DFT results

formula  space group  functional  G_Hill [GPa]  Hill-averaged Young's modulus [GPa]  ν_VRH  v_L (polycrystal) [km s⁻¹]  polycrystalline transverse sound velocity [km s⁻¹]  elastic-constant Debye temperature T_D [K]
CuAlSeTe  I212121  PBEsol  26.71  70.35  0.317  4.410  2.283  263.6